Computed values

incoming O atom adsorbed on Ru(0001) with 2.0 CH2CHCHCH2 per nm² already on the surface, in-plane cell area 1.02 nm²
functional: optB88-vdW//rev-vdW-DF2
remark: the same calculation in rev-vdW-DF2 missed its lab check on clean surfaces
formation energy w.r.t. H2O(g) + H2(g): -0.69 eV
ΔΔE_ads vs. clean surface (positive = weaker binding): -0.01 eV

Ir(acac)(CO)/Ir(111), acac: acetylacetonate
functional: optB88-vdW//rev-vdW-DF2
remark: the same calculation in rev-vdW-DF2 missed its lab check
formation energy ΔEf with respect to solid iridium and gaseous CH4, H2O and H2: 5.74 eV

SiH2F adsorbed on Mo/Si-terminated tetragonal MoSi2(110)
functional: RPBE//rev-vdW-DF2
remark: the same calculation in rev-vdW-DF2 missed its lab check
energy of formation from HF(g), SiH4(g) and H2(g): -1.60 eV

AlHBr on the Al/Sc-terminated (111) surface of Al3Sc
functional: optB88-vdW//rev-vdW-DF2
remark: the same calculation in rev-vdW-DF2 missed its lab check
formation energy using bulk aluminum and the gas-phase HBr molecule as references: -2.13 eV

interstitial H near the interface of Al2O3 on As-terminated In0.5Ga0.5As(001), 0.3 Å into the amorphous Al2O3 from interface 2, the lower As-terminated (001) face of In0.5Ga0.5As against Al2O3, bonded to 1 O at charge +1, bonded to 2 Al at charge -1, Fermi level at the VBM of In0.5Ga0.5As, against H2 molecules
functional: HSE06
remark: one site in one model; its depth differs with its charge; not checked against measurements
formation energy, charge state -1: 1.18 eV

MoO adsorbed on Mo(110) precovered with 7.1 C per nm², 1.12 nm² cell
functional: rev-vdW-DF2
remark: this method missed its lab check on clean surfaces; the surface itself rearranges; the layer rearranges into a higher form than its reference, and a lower one may exist; the layer has a lower arrangement that the search missed; the search may have missed a lower arrangement of the layer; may include a further rebuilding of the surface
formation energy (reference species: Mo(s), H2O(g), H2(g)): -2.26 eV
ΔΔE_ads vs. clean surface (positive = weaker binding): -2.01 eV

COH adsorbed on Ni/Si-terminated NiSi(111)
functional: RPBE//rev-vdW-DF2
remark: the same calculation in rev-vdW-DF2 missed its lab check
energy of formation from CH4(g), H2O(g) and H2(g): 2.61 eV

SiC adsorbed on Rh(211)
functional: rev-vdW-DF2
remark: this method missed its lab check
energy of formation from CH4(g), SiH4(g) and H2(g): -0.53 eV

one N atom replacing one O atom in a-InGaZnO4 at a reduced density of 5.24 g/cm³, arithmetic mean of 3 sites, each with 2 In and 2 Zn adjacent to the defect anion, EF at the CB edge, μ set by ½N2 and ½O2
functional: HSE06
remark: a learned potential made the glass; not checked against measurements, and a related check on crystals missed
formation energy of the defect in the -1 charge state: 3.69 eV

adsorbed cyclo[C(CH2CH3)(SiH)CHCHCHCH] on the Ni-terminated δ-Ni2Si(100) surface (axes b < a < c)
functional: rev-vdW-DF2
remark: this method missed its lab check
energy of formation from CH4(g), SiH4(g) and H2(g): 4.52 eV

amorphous indium gallium oxide (In:Ga = 2:1 in atomic ratio) with interstitial chlorine, site that at charge -1 holds Cl as chloride bridging one Ga cation at 2.33 Å and two In cations at 2.64 and 2.92 Å, Fermi energy at the conduction band bottom, half of one Cl2 molecule as reference
functional: DD-PBE0
remark: a learned potential made the glass; not checked against measurements; one site in one model; includes a lasting rearrangement of the glass
formation energy of the defect in the -1 charge state: -0.75 eV

substitutional fluorine impurity (F_O) in an amorphous oxide of In and Zn in the atomic ratio 1:3, O site originally coordinated by Zn (2.02 Å) and three In (2.11, 2.11, 2.45 Å), EF at the CBM, referenced to ½F2 and ½O2
functional: HSE06 (relaxed in HSE06)
remark: a learned potential made the glass; not checked against measurements; one site in one model
formation energy of the defect in the +1 charge state: -1.31 eV